formula & space group & system & functional & result \\
\hline
Ca2PtNi3 & R-3m & - & HSE & density of states within about 0.2 eV of the Fermi energy 0.466 states/eV per atom; isotropic shear modulus μ (Hill approximation) 47.26 GPa; Young's modulus (Voigt–Reuss–Hill average) 123.4 GPa; elastic modulus C11 166.1 GPa; elastic modulus C12 68.54 GPa; elastic modulus C13 75.03 GPa \\
GaAlTe2 & Cm & (001)-plane biaxial strain: +3%, cell clamped out of plane & rVV10 & elastic strain energy 13.58 meV/atom; mean in-plane stress (negative in compression) 2.118 GPa \\